Simulation summary

Compound, Symmetry, System, Theory, Remark, Result
Cu, No. 225, "randomly placed P atoms on Cu sites, N_defects/N_sites = 12.0/100, static ions, directional average", r2SCAN + Kubo-Greenwood on PBEsol geometries, not checked against measurements, electrical resistivity in the T → 0 limit 67.2 μΩ·cm; residual resistivity per unit defect concentration 5.6 μΩ cm per % of sites
amorphous Cu65N35, -, "melt-quenched, atoms at rest", LDA + Kubo-Greenwood on PBEsol geometries, "the same calculation in r2SCAN missed its lab check on glasses; the cells have too few levels near the Fermi level for a sure extrapolation; the true value may be far higher, owing to localization; some light atoms bonded to each other; partly a metal with trapped N2 molecules; its elements have begun to separate, so it may depend on the cell's size; not fully relaxed; a learned potential made the glass", residual (temperature-independent) part of the resistivity 777 μΩ·cm
TiN, No. 225, "randomly placed H atoms on N sites, N-site fraction 24%, overall site fraction 12.0/100, no phonons, direction-averaged", r2SCAN + Kubo-Greenwood on PBEsol geometries, not checked against measurements, electrical resistivity in the T → 0 limit 144 μΩ·cm; residual resistivity per unit defect concentration 12 μΩ cm per % of sites
amorphous-phase Co80Si20, -, "melt-quenched, begun with parallel moments, atoms at rest, two spin channels in parallel", PBEsol + Kubo-Greenwood, this method missed its lab check on glasses; spin mixing could raise it; a learned potential made the glass, residual (temperature-independent) part of the resistivity 93.5 μΩ·cm
NiAl, No. 221, "randomly placed interstitial C atoms, concentration of 11.8 per 100 lattice sites, starting from the MLIP-selected site, no lattice vibrations, isotropic average", PBEsol + Kubo-Greenwood, "not checked against measurements; the interstitials may not be on their most stable site; another site could change it twofold or more; many interstitials left their starting site; many defects may have changed form on relaxing; a cell changed shape, which a film might not allow", electrical resistivity in the T → 0 limit 148 μΩ·cm; residual resistivity per unit defect concentration 13 μΩ cm per % of sites
Al5Mo, No. 167, "antisite disorder, direction-averaged, atomic motion neglected, long-range order -0.01, ordered limit 1, random limit 0", r2SCAN + Kubo-Greenwood on PBEsol geometries, "not checked against measurements; a cell changed shape, which a film might not allow", electrical resistivity in the T → 0 limit 125 μΩ·cm
WC, No. 187, "randomly placed H atoms on C sites, C-site fraction 12%, overall site fraction 5.9/100, no phonons, direction-averaged", LDA + Kubo-Greenwood on PBEsol geometries, not checked against measurements; the extrapolation to zero broadening is over 20% unsure, electrical resistivity in the T → 0 limit 111 μΩ·cm; residual resistivity per unit defect concentration 19 μΩ cm per % of sites
HfN, Fm-3m, "randomly placed Ta atoms on Hf sites, 2.9 per 100 lattice sites, or 6% of the Hf sites, atoms at rest, averaged over directions", LDA + Kubo-Greenwood on PBEsol geometries, not checked against measurements; the extrapolation to zero broadening is over 20% unsure, electrical resistivity in the T → 0 limit 6.5 μΩ·cm; residual resistivity per unit defect concentration 2.3 μΩ cm per % of sites